First-principles data

Calculations on a (010)-oriented surface of C54 titanium digermanide (8.5 Å thick) with r²SCAN yield a mean distance to the closest neighbouring atom of 2.590 Å, a slab thickness between the outermost nuclei of 7.559 Å and a shortest interatomic contact of 2.553 Å.